With r2SCAN+rVV10, we obtain for Cs1 Fe1 Mn1 Te3 [C2221] a volumetric mass density of 5.08 g cm⁻³, a formation energy with respect to competing phases of 27 meV per atom and a cohesive energy of the solid of 3.42 eV/atom.
Calculations on TmRhBi [P-62m] with r2SCAN yield a volumetric mass density of 12.35 g cm⁻³ and a density of states at the Fermi level of 0.506 per eV per atom.
Calculations on Hg1 In1 Pd2 [Fm-3m] with r2SCAN yield a volumetric mass density of 12.59 g cm⁻³, a formation energy with respect to competing phases of 41 meV per atom, a cohesive energy of the solid of 3.16 eV/atom and a density of states at the Fermi level of 0.35 per eV per atom.
Calculations on Na2SiSe3 [Cc] with r2SCAN yield a volumetric mass density of 3.33 g cm⁻³, a formation energy with respect to competing phases of 31 meV per atom and a cohesive energy of the solid of 3.39 eV/atom.
With r2SCAN+D3, we obtain for H1 Na1 O1 [R3m] a volumetric mass density of 2.32 g cm⁻³ and a formation energy with respect to competing phases of 47 meV per atom. Experimentally, H1 Na1 O1 (Cmcm) has a density of 2.03 g/cm³.
Calculations on Lu1 O3 Pm1 [Cm] with r2SCAN yield a volumetric mass density of 8.62 g cm⁻³ and a formation energy with respect to competing phases of 30 meV per atom.
With r2SCAN, we obtain for Ca3 Hg1 Tl1 [P42/mnm] a volumetric mass density of 5.62 g cm⁻³, a formation energy with respect to competing phases of 33 meV per atom, a cohesive energy of the solid of 2.23 eV/atom and a density of states at the Fermi level of 0.75 per eV per atom.
Calculations on Ni1 O4 W1 [I41md] with r2SCAN+U yield a volumetric mass density of 7.82 g cm⁻³ and a formation energy with respect to competing phases of 63 meV per atom.
With optB86b-vdW, we obtain for SnO [R-3] a volumetric mass density of 5.15 g cm⁻³ and a formation energy with respect to competing phases of 77 meV per atom. In the lab, SnO (tP4, P4/nmm) shows a density of 6.45 g/cm³.
With r2SCAN+U+rVV10, we obtain for Cl4 Co1 Li2 [Cmmm] a volumetric mass density of 2.74 g cm⁻³ and a formation energy with respect to competing phases of 1 meV per atom.
With r2SCAN+U, we obtain for Co2 Na1 O6 Os1 [Fdd2] a volumetric mass density of 6.34 g cm⁻³ and a formation energy with respect to competing phases of 164 meV per atom.
Calculations on Li2CdPb [F-43m] with r2SCAN yield a volumetric mass density of 6.69 g cm⁻³, a formation energy with respect to competing phases of 11 meV per atom, a cohesive energy of the solid of 2.06 eV/atom and a density of states at the Fermi level of 0.11 per eV per atom.